First-principles data

Compound	Symmetry	Case	Functional	Result	experiment
tetragonal Al₂Pt₂La	#139	-	r2SCAN meta-GGA	D_calc 9.83 g/cc; decomposition energy (negative if stable) -33 meV atom⁻¹; cohesion energy 5.70 eV per atom; DOS at the Fermi level 0.62 per eV per atom	-
orthorhombic MnMoZr	#74	-	r2SCAN meta-GGA	D_calc 7.91 g/cc; decomposition energy (negative if stable) 41 meV atom⁻¹; cohesion energy 4.96 eV per atom; DOS at the Fermi level 0.69 per eV per atom	-
Ba7Ca2Mn5O20	R-3m	-	r2SCAN+U	D_calc 5.40 g/cc; decomposition energy (negative if stable) -10 meV atom⁻¹	-
triclinic Hf₃CeO₈	#2	-	r2SCAN meta-GGA	D_calc 9.10 g/cc; decomposition energy (negative if stable) 62 meV atom⁻¹; cohesion energy 7.53 eV per atom	-
rhombohedral Bi₃PbMg₅Li₃	#160	-	r2SCAN meta-GGA	D_calc 5.17 g/cc; decomposition energy (negative if stable) 6 meV atom⁻¹; cohesion energy 2.36 eV per atom	-
orthorhombic La₃As₂Se	#71	-	r2SCAN meta-GGA	D_calc 6.09 g/cc; decomposition energy (negative if stable) -5 meV atom⁻¹; cohesion energy 5.38 eV per atom; DOS at the Fermi level 0.31 per eV per atom	-
hexagonal TaNaSe₂	#194	-	r2SCAN+rVV10	D_calc 7.55 g/cc; decomposition energy (negative if stable) -17 meV atom⁻¹; cohesion energy 4.83 eV per atom	-
cubic NiMnAs	#216	-	r2SCAN meta-GGA	D_calc 7.10 g/cc; decomposition energy (negative if stable) -11 meV atom⁻¹; cohesion energy 4.00 eV per atom; DOS at the Fermi level 0.29 per eV per atom	-
tetragonal ordered MgTe₀.₂₅Se₀.₅S₀.₂₅	#115	-	r2SCAN meta-GGA	D_calc 3.19 g/cc; decomposition energy (negative if stable) 33 meV atom⁻¹; cohesion energy 3.53 eV per atom	-
tetragonal CdCuAgSiS₄	#82	-	r2SCAN meta-GGA	D_calc 4.44 g/cc; decomposition energy (negative if stable) 11 meV atom⁻¹; cohesion energy 3.64 eV per atom	-
rhombohedral hafnium monochloride	#166	-	r2SCAN+D4	D_calc 8.04 g/cc; decomposition energy (negative if stable) -132 meV atom⁻¹; DOS at the Fermi level 0.17 per eV per atom	-
BaAg4As2	R-3m	-	r2SCAN meta-GGA	D_calc 7.68 g/cc; decomposition energy (negative if stable) 25 meV atom⁻¹; cohesion energy 3.15 eV per atom; DOS at the Fermi level 0.08 per eV per atom	-
Hf7NbN8	Fm-3m	-	r2SCAN meta-GGA	D_calc 13.13 g/cc; decomposition energy (negative if stable) 50 meV atom⁻¹; cohesion energy 7.38 eV per atom; DOS at the Fermi level 0.31 per eV per atom	-
hcp hafnium	-	-	GGA-PBEsol	D_calc 13.72 g/cc; decomposition energy (negative if stable) 0 meV atom⁻¹; DOS at the Fermi level 0.72 per eV per atom	density 13.31 g/cm³ (hcp)
orthorhombic WV	#65	-	r2SCAN meta-GGA	D_calc 13.36 g/cc; decomposition energy (negative if stable) 14 meV atom⁻¹; cohesion energy 6.39 eV per atom; DOS at the Fermi level 0.94 per eV per atom	-
orthorhombic ordered Mg₀.₅Zn₀.₅S	#33	-	r2SCAN meta-GGA	D_calc 3.03 g/cc; decomposition energy (negative if stable) 21 meV atom⁻¹; cohesion energy 3.57 eV per atom	-
tetragonal silica	#122	-	r2SCAN meta-GGA	D_calc 2.23 g/cc; decomposition energy (negative if stable) 6 meV atom⁻¹; cohesion energy 6.47 eV per atom	SiO2 (hexagonal quartz-like): density 2.65 g/cm³; SiO2 (α): cohesive energy 1851 kJ/mol, or 6.395 eV per atom (0 K, from formation enthalpies)
rhombohedral TbRbS₂	#166	-	r2SCAN+rVV10	D_calc 4.71 g/cc; decomposition energy (negative if stable) -193 meV atom⁻¹	-
Ge32AsSe31	Pm-3m	-	r2SCAN meta-GGA	D_calc 5.71 g/cc; decomposition energy (negative if stable) 106 meV atom⁻¹; cohesion energy 3.33 eV per atom; DOS at the Fermi level 0.12 per eV per atom	-
NbReSi	P-62m	-	r2SCAN meta-GGA	D_calc 11.45 g/cc; decomposition energy (negative if stable) 9 meV atom⁻¹; cohesion energy 6.78 eV per atom; DOS at the Fermi level 0.70 per eV per atom	-
cubic ordered Cd₀.₇₅Zn₀.₂₅S	#215	-	r2SCAN+rVV10	D_calc 4.70 g/cc; decomposition energy (negative if stable) 12 meV atom⁻¹; cohesion energy 3.06 eV per atom	-
triclinic Al₄AuCu₃Te₈	#1	-	r2SCAN+rVV10	D_calc 5.69 g/cc; decomposition energy (negative if stable) 13 meV atom⁻¹; cohesion energy 3.57 eV per atom	-
hexagonal promethium(III) iodide	#194	-	r2SCAN+rVV10	D_calc 4.41 g/cc; decomposition energy (negative if stable) 109 meV atom⁻¹	-
sodalite-type Al₆Ca₄O₁₂S	#217	-	r2SCAN meta-GGA	D_calc 2.47 g/cc; decomposition energy (negative if stable) 11 meV atom⁻¹; cohesion energy 6.15 eV per atom	-
ilmenite sodium niobate	-	spin-unpolarized	r2SCAN+rVV10	D_calc 4.32 g/cc; cohesion energy 6.06 eV per atom	NaNbO3 (natroniobite): density 4.4 g/cm³ (natural mineral)
orthorhombic AgYSrSe₃	#63	-	r2SCAN meta-GGA	D_calc 5.60 g/cc; decomposition energy (negative if stable) 13 meV atom⁻¹; cohesion energy 4.47 eV per atom	-
orthorhombic WNbSi	#62	-	r2SCAN meta-GGA	D_calc 10.86 g/cc; decomposition energy (negative if stable) 26 meV atom⁻¹; cohesion energy 6.79 eV per atom; DOS at the Fermi level 0.56 per eV per atom	-
orthorhombic NdBN	#63	-	r2SCAN meta-GGA	D_calc 6.98 g/cc; decomposition energy (negative if stable) 51 meV atom⁻¹; DOS at the Fermi level 0.25 per eV per atom	-
monoclinic Ni₃ZnY₈F₃₂	#12	-	r2SCAN+U	D_calc 4.52 g/cc; decomposition energy (negative if stable) 49 meV atom⁻¹	-
cubic Ga₁₆Pd₇Sc₆	#225	-	r2SCAN meta-GGA	D_calc 7.34 g/cc; decomposition energy (negative if stable) 70 meV atom⁻¹; cohesion energy 4.04 eV per atom; DOS at the Fermi level 0.46 per eV per atom	-
orthorhombic Ni₁₁Nd₂LiGe₈	#38	spin-unpolarized	r2SCAN meta-GGA	D_calc 8.26 g/cc; DOS at the Fermi level 0.575 per eV per atom	-
monoclinic Ga₂Ca₃N₄	#15	-	r2SCAN meta-GGA	D_calc 4.27 g/cc; decomposition energy (negative if stable) -36 meV atom⁻¹; cohesion energy 4.39 eV per atom	density 4.211 g/cm³ (α, monoclinic, X-ray density)